Calculated properties

Compound  Space group  System  Functional  Remark  net spin moment [μB per atom]
Ba2LaRhO6  Fm-3m  -  BLYP  -  0.2
Sc2Co3Cu2Au2  Fmm2  -  r2SCAN  -  0.4
MnFeSi  P-62m  -  HSE06  -  1.8
Fe2IrRh6  C2/m  (001) surface, 6.4 Å film  PBEsol  doubtful  0.6
TaCo2In(110) surface  Fm-3m  8.6 Å thick  PBEsol  -  0.0
CoNi5Cu4(110) surface  P4/mmm  5.2 Å thick  r2SCAN  doubtful  0.5
MnSe2O5(001) surface  C2/c  5.1 Å thick  LDA  -  0.6
LiRaFeF6  P312  -  EV93  -  0.6
Co3Cu(11-20) surface  R-3m  3.7 Å thick  PBEsol  -  1.3
Ir2RhAl8  -  (001) film, slab thickness of about 11 Å, indexed in the ordered cell, Al atoms nearest the surface replaced with Ti  HSE06  -  0.2
RuCo2Ni2Al5(110) surface  P4mm  8.2 Å thick  HSE06  -  0.2
NiCu(001) surface  I41/amd  5.2 Å thick  r²SCAN+SOC  -  0.3